Simulation summary

Formula; Space group; System; Theory; Remark; Formation enthalpy [eV]
Si; Ia-3, cubic; neutral interstitial Si (Si_i), 32-atom supercell, referenced to the pure elements; SCC-DFTB (tight binding); -; 4.6
Nb2VN3; P-6m2, hexagonal; neutral N-site vacancy (v_N) (next to 3 Nb and 3 V), 24-atom supercell, referenced to the pure elements; PET-OMat-S (machine-learned potential); -; 3.4
MgZn4O5; Cm, monoclinic; neutral O-site vacancy (V_O) (site 3 of 5), 30-atom supercell, referenced to the pure elements; PBE; doubtful: it includes the strain energy of another functional's geometry; 3.7
CeAl2; Fd-3m, cubic; neutral Ce-site vacancy (V_Ce), 24-atom supercell, Ce-rich conditions; PBEsol; -; 2.2